Calculated properties

| Formula | Space group | Case | Functional | Remark | κL (⊥ c, 300 K) [W/mK] | Lattice thermal conductivity along the c axis at 300 K [W/mK] |
|---|---|---|---|---|---|---|
| 4H-SiC | P63mc | Ga on C's site, 4H polytype, hexagonal (h) C site, neutral, 1 unpaired electron, 1e20 defects/cm³ | PBEsol (partly with r²SCAN force constants) + T-matrix and Boltzmann transport | the same calculation in r2SCAN missed its lab check; leaves out scattering by the defect's spin or reorientation; rough, as its electronic state depends on the k-points; sensitive to a small gap between the defect's levels | 124 | 123 |